DFT results

We ran hybrid DFT (HSE06) on Al4HfO8 (aluminum hafnium oxide) in C2/m, No. 12 and found that its calculated least direct gap is 5.53 eV and its calculated band gap with spin-orbit coupling is 5.52 eV.
When orthorhombic YF3 in Pnma is calculated with G0W0 with spin-orbit coupling, the calculated band gap is 12.25 eV.
When the Sc-Co-Al compound Sc12Co6Al in Im-3, No. 204 is calculated with DFT (r2SCAN), the shear modulus is 41 GPa and the Young's modulus is 104 GPa.
When perovskite KMgH3 (reaction: emptying_H2) is calculated with the RPA on a reaction (on r2SCAN's orbitals), the mean energy to give off all its H2 by the RPA is 1.23 eV per molecule.
When Y2ZrN3 (yttrium zirconium nitride) in P-3m1, No. 164 is calculated with DFT (r2SCAN), the magnetic moment is 0.00 μB per atom.
When GaSiO3 in P1 is calculated with DFT (r2SCAN), the formation energy is -2.47 eV per atom.
We ran DFT (r2SCAN) on the Ti-W compound TiW7 in Im-3m, No. 229 and found that its shear modulus is 133 GPa and its Young's modulus is 347 GPa.
We ran DFT (r2SCAN) on the (40-1) surface of LaTi6O12 in C2/m and found that its work function is 4.04 eV.